formula	system	method	remark	result
single-silanol-terminated (101) surface of α-cristobalite SiO2 with a hydroxyl density of 4.9 nm⁻²	etch step (*O)3TiF + H2O(g) → (*O)2TiF(OH)···*OH (H2O adding across the Ti-O back bond; Ti in place of the reacting Si atom), 1.63 nm² slab model	HSE06-D3(BJ)//r2SCAN+rVV10 with a CCSD(T) cluster correction	not checked against measurements	ΔE_ads prior to reaction (< 0 when bound) -0.66 eV; E(product) − E(separated reactants) -0.11 eV
otherwise H-covered Si(110)	reaction BCl3(g) → BCl2* + Cl* (dissociative adsorption) at two bonded surface atoms (bare Si and bare Si), 1.25 nm² cell	HSE06-D3(BJ)//r2SCAN+rVV10	not checked against measurements	adsorption energy of the reactant before it reacts (negative values mean binding) -0.48 eV; energy of the product relative to the separated reactants -2.42 eV